First-principles data

Within r2SCAN meta-GGA, NaReSiO₆ (space group P312) is found to have a density ρ of 5.25 g/cm³, a decomposition energy ΔEd (compound minus competing phases) of 240 meV/atom and an atomisation energy per atom of 5.46 eV/atom.